Computed values

| Crystal | Symmetry | System | Theory | Remark | Result |
|---|---|---|---|---|---|
| GaAlAs₂ | Cm | - | HSE06@PBE | - | computed band gap 1.66 eV |
| FeHf2NbO8 | Cmm2 | - | PET-OMat-S (machine-learned potential) | - | volume 12.2 Å^3/atom |
| TiAs | P63/mmc | started as P63/mmc | DFT (LDA) | - | volume 16.4 Å^3/atom |
| Ta₂O₅ | Cmmm | -1.5% uniaxial strain along [100] | DFT-PBE | - | lowest q = 0 optical phonon frequency ν_opt (minus sign if imaginary) -30.56 1/cm |
| Ba₂FeTaO₆ | P4/mmm | - | MS2 | not the ground state; doubtful: it includes the strain energy of another functional's geometry | heat of formation -2.72 eV/atom |
| GeSi₂O₆ | C222 | - | vdW-DF-cx | doubtful | orientationally averaged effective hole mass (harmonic average) 2.646 mₑ |
| TaPtAl₂ | I4/mmm | - | DFT (r2SCAN) | - | electronic DOS in a window of about ±0.2 eV centered on the Fermi energy 0.550 states/eV per atom; mean carrier speed at the Fermi energy 3.653 10⁵ m/s |
| HfSTe | R3m | - | DFT-PBE | - | volume 29.4 Å^3/atom |